DFT results

Q: What does ωB97X-D3(BJ) give for the transition state for the gas-phase protolysis reaction Sn(CH3)4 + PH3 → Sn(CH3)3(PH2) + CH4 (reaction path with spin multiplicity 1)?
A: The Sn-C distance (breaking bond) is 2.40 Å, the Sn-C Mayer bond order (breaking bond) is 0.52, the H-P distance (breaking bond) is 1.93 Å, the H-P Mayer bond order (breaking bond) is 0.42, the Sn-P distance (forming bond) is 2.99 Å and the Sn-P Mayer bond order (forming bond) is 0.33.